formula	symmetry	case	method	remark	result	expt.
PdAuAg$_2$	Pmm2	-	EAM (force field)	-	bulk modulus 142 GPa	-
Ti$_2$Sn$_2$S$_5$Se$_3$	Pm	-	r²SCAN+D3(BJ)	-	lattice parameter a 6.359 angstrom; cell length b 3.581 angstrom; lattice parameter c 11.85 angstrom; crystal density 4.494 g/cc; average nearest-neighbour interatomic distance 2.502 angstrom; lattice angle β of the conventional cell 90.70 degrees	-
V$_2$Al	P4$_2$/mnm	-1.2% (001) biaxial strain	r2SCAN meta-GGA	-	near-Fermi-level density of states (DOS, window half-width ≈ 0.4 eV) 0.859 states/eV per atom; strain energy 4.003 meV/atom; average in-plane stress (tensile positive) -3.906 GPa	-
Hg$_3$PO$_4$Br	P2$_1$3	-	GGA-PBEsol	-	formation energy -1.17 eV/atom	-
PdAu7	Fm-3m	-	EAM (force field)	without LO-TO splitting	highest Γ-point phonon frequency 141 1/cm	-
Cd$_2$SeTe	P3m1	-	GGA-PBE	-	calculated smallest direct gap 0.172 eV	-
Ca$_2$HfPbO$_6$	P4/mmm	-	GGA-PBEsol	-	V/N 14.0 Å³/atom	-
Pb$_2$SnTiO$_6$	P4/mmm	-	GGA-PBEsol	-	V/N 12.8 Å³/atom	-
RbKMg2F6	P4/mmm	-	GGA-PBEsol	-	calculated smallest direct gap 7.363 eV	-
Hf2Zr3O10	I4/mmm	-	r2SCAN meta-GGA	-	calculated smallest direct gap 4.100 eV	-
WO$_3$	P4/nmm	+0.75% (001) biaxial strain	HSE06@PBE	-	calculated smallest direct gap 2.189 eV	unstrained WO3 (P21/c): smallest direct gap 3.5 eV (direct optical gap, photoelectrochemical)
TiTe	F-43m	-	GGA-PBE	-	magnetic moment 1.00 Bohr magnetons per atom	-